amorphous InGaZnO4, Ga atom (with a share of the trapped electrons; neighbours O at 1.84, 1.91 and 1.91 Å; nearest metal In at 2.64 Å; 1.71 Å from the defect) at an O vacancy with one H 2.2 Å away (charge -1; as H on metal; the missing O was bonded to 1 In, 1 Ga and 1 Zn; the metals nearest to the vacant site are In at 1.6 Å, Ga at 1.7 Å, Zn at 2.5 Å, Zn at 2.7 Å and Ga at 3.7 Å) | HSE06 ΔSCF on r2SCAN geometries (remark: not checked against measurements; a learned potential made the glass; metals trap two of the electrons, and in HSE06 such forms are almost never as stable as charge +1; without the cell's charged background, about 0.2 eV higher per unit of positive charge) | core-electron binding energy shift ΔCEBE of Ga 2p from the Ga mean in the defect-free film: -0.14 eV